crystal; symmetry; system; theory; calculated VBM–CBM gap [eV]; expt.
InGaSe2 (indium gallium selenide); P6_3mc, #186; -; GW (G0W0 from PBE); 1.12; -
InGaP2 (indium gallium phosphide); P3m1, #156; -0.75% isotropic strain within the (10-10) plane; HSE06@PBE; 1.30; unstrained Ga0.5In0.5P (alloy, F-43m): band gap = 1.9 eV (298 K, direct, disordered, lattice-matched to GaAs, spectroscopic ellipsometry)
In2PAs; F-43m, #216; -1.6% isotropic strain within the (001) plane; HSE06@PBE; 0.82; -
ScInN2; P3m1; -; GW (G0W0 from PBE); 2.12; -